According to r2SCAN, an O vacancy with added N near the SiO2/Si(001) interface (model 3) (0.4 Å into the amorphous SiO2 from interface 1) (remark: one site in one model; the defect moves or rebonds away from this site; not checked against measurements) has a binding energy (positive if bound) relative to a free N atom (charge +1 before and after) of 9.63 eV, a binding energy (positive if bound) relative to a free N atom (Fermi level at the VBM of Si) of 6.95 eV and a binding energy (positive if bound) relative to a free N atom (Fermi level at mid-gap of Si) of 6.57 eV.